Computed values

| crystal | symmetry | case | lab value | method | remark | result |
|---|---|---|---|---|---|---|
| magnesium metasilicate post-perovskite | - | - | MgSiO3 (enstatite, Pbca): band gap 8.8 eV (300 K, normal-incidence specular reflectance) | DFT-LDA | - | calculated band gap 5.33 eV |
| zirconium titanium oxide (ZrTi2O6) | Cm, no. 8 | - | - | r2SCAN meta-GGA | - | shortest distance from Zr to its first shell of neighbours 2.050 Å; longest distance from Zr to its first shell of neighbours 2.358 Å |
| indium gallium aluminum phosphide (In2GaAl2P5) | I-4m2, no. 119 | - | - | MACE-MPA-0 (machine-learned potential) | - | volume 23.0 Å³/atom |
| AuO2F6 | P-1, no. 2 | - | - | B3LYP | - | largest spin moment on one atom 0.328 μB |
| manganese gold carbide (Mn2AuC) | C2/m, no. 12 | - | - | DFT (PBEsol) | - | density of states within about 0.4 eV of the Fermi level 0.715 states/eV per atom; spin polarisation near the Fermi level -3.13 %; largest spin moment on one atom 2.218 μB |
| Au2ZnSnSeTe3 | Cm | - | - | r2SCAN meta-GGA | - | volume 30.1 Å³/atom |
| lanthanum iridium germanide (LaIr3Ge2) | P6/mmm, no. 191 | - | - | r2SCAN meta-GGA | - | formation energy -0.72 eV/atom |
| zirconium ruthenium niobium nitride (Zr3Ru2NbN6) | P3m1, no. 156 | - | - | DFT (PBEsol) | - | lowest optical phonon at the zone centre (negative if imaginary) 87.81 cm⁻¹ |
| SbAsOS2 | Cmc21, no. 36 | - | - | rVV10 | - | mean distance from Sb to its nearest neighbour 2.503 Å |
| YMgNS | R-3m, no. 166 | - | - | HSE06+D3(BJ) | - | formation energy -1.42 eV/atom |
| HfSnO4 | C2/c | - | - | r²SCAN+SOC | - | calculated band gap 3.89 eV |
| cesium zinc bismuth arsenide (CsZn4BiAs2) | P4/mmm, no. 123 | - | - | r2SCAN meta-GGA | - | volume 25.4 Å³/atom |
| intermetallic SrMg2Cu | R3m, no. 160 | cell parameters taken from SrMg2Pt | - | DFT (PBEsol) | - | density of states within about 0.2 eV of the Fermi level 0.650 states/eV per atom; mean Fermi velocity 5.504 10⁵ m/s; Drude plasma energy (mean over directions) 5.208 eV; Drude plasma energy (in the basal plane) 5.743 eV; Drude plasma energy (along c) 3.925 eV; resistivity times mean free path, ρλ (mean over directions) 12.22 10⁻¹⁶ Ω m² |
| intermetallic ZrRhPdAu | Pmmm, no. 47 | - | - | r2SCAN meta-GGA | - | density of states within about 0.2 eV of the Fermi level 0.195 states/eV per atom; mean Fermi velocity 3.765 10⁵ m/s |
| intermetallic HfGaAl2 | I4/mmm, no. 139 | - | - | DFT (PBEsol) | without LO-TO splitting | highest zone-center phonon 315 cm-1 |
| LuNiAs | P63/mmc | - | - | r2SCAN meta-GGA | doubtful | density of states within about 0.2 eV of the Fermi level 0.359 states/eV per atom |